Simulation summary

Within HSE06+SOC, hole carriers in ZnRe2O8 in P-3m1, no. 164 is found to have a S at carrier concentration 1e+18 cm⁻³ and T = 900 K of 867 μV/K, a S at carrier concentration 1e+19 cm⁻³ and T = 900 K of 668 μV/K, a S at carrier concentration 1e+20 cm⁻³ and T = 900 K of 470 μV/K and a S at carrier concentration 1e+21 cm⁻³ and T = 900 K of 273 μV/K.

The In-Ga pair (In_Ge–Ga_Ge) in Ge was studied in HSE06, where its E_bind for E_F at the VBM (positive = bound) equals -0.07 eV, its E_bind for E_F at midgap (positive = bound) equals -0.58 eV, its E_bind for E_F at the CBM (positive = bound) equals -0.59 eV and its E_bind for neutral pair from neutral constituents (positive = bound) equals -0.07 eV.

Within r2SCAN, the Yb/GaSb(110) metal-semiconductor junction is found to have a γ_int of -3.05 J m⁻².

a Sb(0001) contact to 1L SnS2 was studied in r2SCAN+rVV10, where its vacuum-level shift ΔE_vac upon sheet adsorption equals 1.119 eV.

Within r2SCAN+SOC, Mo2Cr3C2 in C2/m is found to have a magneto-crystalline anisotropy energy density K_MCA of 0.12 MJ/m³ and a magnetic anisotropy ΔE of 0.056 meV per magnetic atom.

C2H6Ag2N12 in C2/c, no. 15 was studied in r2SCAN+SOC (remark: The undoped crystal's own electrons and holes change the coefficient by 10 μV/K or more up to 10¹⁸ per cm³ at 600 K and up to 10¹⁹ at 900 K, and the second set's often at heavier doping and lower temperature too. Those values hang on the gap, and on giving electrons and holes the same relaxation time. r2SCAN usually makes a gap too narrow. HSE06 gives these bands a gap of 1.70 eV), where its intrinsic σ/τ at 600 K equals 0.0044 ×10¹⁸ per Ω m s and its intrinsic σ/τ at 900 K equals 0.075 ×10¹⁸ per Ω m s.

The 193Ir Mössbauer spectrum of Hf4IrCu3 in Pmmm was studied in r2SCAN, where its Ir quadrupole splitting equals 1.88 mm/s, its electric field gradient V_zz at Ir equals 12.1 ×10²¹ V/m² and its (V_xx − V_yy)/V_zz at the Ir site equals 0.15.

CaAu2F12 in P-4m2, no. 115 was studied in r2SCAN+rVV10, where its electric field gradient V_zz at Au equals -13.1 ×10²¹ V/m² and its (V_xx − V_yy)/V_zz at the Au site equals 0.06.

Cs2NaHgCl5 in Cmc21, no. 36 was studied in r2SCAN+rVV10, where its Hg quadrupolar coupling constant C_Q (absolute value) equals 233 MHz and its position of the highest-frequency peak in the mercury NQR spectrum equals 124 MHz.

Within r2SCAN, Sc2Pt2Au in P4/mbm, no. 127 is found to have an electric field gradient V_zz at Au of 27.9 ×10²¹ V/m², a (V_xx − V_yy)/V_zz at the Au site of 0.00, an Au quadrupolar coupling constant C_Q (absolute value) of 368 MHz and a position of the highest-frequency peak in the gold NQR spectrum of 184 MHz.

Within r2SCAN with HSE06 band edges, Mg on Hg's site in Mg3HgO4 in Cmmm (in equilibrium with the phases into which the crystal would decompose) (remark: Its formation energy is below zero at every Fermi level, so either the crystal takes up this defect in bulk, or a competing phase that would limit it isn't listed) is found to have an E_f(q = 0, E_F = E_VBM) of -0.90 eV.

La4Mg3Co2 in P2/m, no. 10 was studied in r2SCAN, where its mean spins by Hirshfeld partitioning (Co) equals 1.16 μB.